{"formula": "TiHfY2O7", "sg": "No. 8", "case": "ε_biax = -2% in the (010) plane", "xc": "PBE", "average volume per atom [Å^3/atom]": 15.6}